compound; space group; functional; remark; result
Ce₂NiIr; P2₁/m; r²SCAN; -; "electron occupation of the 5d subshell per cerium atom 2.5; occupied Ce 5d band center relative to the Fermi level -2.47 eV; electron occupation of the 4f subshell per cerium atom 1.0; occupied Ce 4f band center relative to the Fermi level -1.00 eV; electron occupation of the 3d subshell per nickel atom 8.8; occupied Ni 3d band center relative to the Fermi level -2.06 eV"
C₁₅H₁₅Br₂Cu₂N₃O₃; P1̄; r2SCAN+rVV10; -; "average volume of nitrogen atoms by Bader partitioning 12.6 Å^3; average volume of hydrogen atoms by Bader partitioning 6.0 Å^3; average volume of copper atoms by Bader partitioning 14.9 Å^3; average volume of carbon atoms by Bader partitioning 8.2 Å^3; average volume of oxygen atoms by Bader partitioning 13.9 Å^3; average volume of bromine atoms by Bader partitioning 36.2 Å^3"
Mg₂ZrN₂; P3̄m1; r2SCAN+rVV10; -; "bare conduction-electron plasma energy Ep 4.03 eV; minimum unscreened plasma energy over polarizations 1.98 eV; lowest volume plasmon energy Ep 12.43 eV; −Re(ε)/Im(ε) at a wavelength of 633 nm 0.17; αs (opaque sample) 52 %; T_lum (film thickness 10 nm) 68 %"
Sr2HoIrO6; C2/m; r²SCAN; 4f levels left out; "net magnetic moment excluding 4f moments 2 μB per formula unit; magnetisation excluding the 4f contribution 0.17 T; spin polarization P at EF (%, excl. 4f moments) -100"
Sr2Au3; Cmcm; r²SCAN; -; "width of the hyperbolic region 0.00 eV; mean imaginary part of the interband dielectric function from 800 to 2500 nm 18"
Eu₂NI; R3̄m; r2SCAN+rVV10; -; "site-resolved magnetic moment (Eu) 6.67 Bohr magnetons; site-resolved magnetic moment (N) -0.23 Bohr magnetons"
V₂Co₂Pt; P4/mbm; r²SCAN; -; "log-log slope of magnetic moment versus volume 6.20; bulk modulus −V(∂P/∂V) 235 GPa"
CsPuF5; C2/c; r2SCAN+U; -; site-resolved magnetic moment (Pu) 3.45 Bohr magnetons
LiIrSb; P4/nmm; r²SCAN; -; "N_5d(EF) of Ir in states/(eV·Ir atom) 0.50; N_5s(EF) of Sb in states/(eV·Sb atom) 0.031; N_5p(EF) of Sb in states/(eV·Sb atom) 0.58"
Cd₂(BO₃)(OH)·H₂O; P1; r2SCAN shifted to the HSE06 gap; -; "lowest photon energy with direct absorption coefficient α_dir ≥ 1 μm⁻¹ 4.29 eV; computed absorption onset energy minus bandgap 0.72 eV; lowest photon energy with direct absorption coefficient α_dir ≥ 10 μm⁻¹ 5.64 eV; direct optical absorption coefficient α at λ = 589 nm 0.00 per μm; ideal solar cell efficiency for a 0.5 μm thick absorber with direct absorption only 0.0 %"
Y₂CuInTe₄; Cmcm; r2SCAN+rVV10; -; "44 component of the elastic stiffness tensor in Voigt notation 11.9 GPa; 55 component of the elastic stiffness tensor in Voigt notation 20.8 GPa; 66 component of the elastic stiffness tensor in Voigt notation 35.9 GPa"
Y₂NiGa₃; P3m1; r²SCAN; -; N(EF) 0.37 per eV per atom
LaMg₁₁Rh; C2/m; r²SCAN; -; "electron occupation of the 5d subshell per lanthanum atom 3.1; occupied La 5d band center relative to the Fermi level -1.24 eV; electron occupation of the 4f subshell per lanthanum atom 0.1; occupied La 4f band center relative to the Fermi level -0.98 eV; electron occupation of the 4d subshell per rhodium atom 9.0; occupied Rh 4d band center relative to the Fermi level -1.97 eV"
MnPd₃Zn; Cmcm; r²SCAN; -; computed band gap Eg 0.0 eV
SrMnOS; Cmc2₁; r²SCAN; -; magnetization M 0.0 μB/atom
Sm₂SnS₅; Pbam; r²SCAN; -; bulk modulus B 82 GPa